First-principles data

1. the second intermediate in the aqueous cleavage of the Si-Si bond of SiH(OSiH3)(SiH3)-SiH3 (a cluster model of silicon's native oxide) by HF2⁻, 3 further explicit waters, etchant at 1 mol/L, associative path; at this point: with the bond broken and a new group on the center: ωB97M-V/SMD//B3LYP-D4 intrinsic atomic orbital charge on the central Si 1.27 e, intrinsic atomic orbital charge on the leaving Si -0.27 e, Si-F Wiberg bond order (new bond) 0.59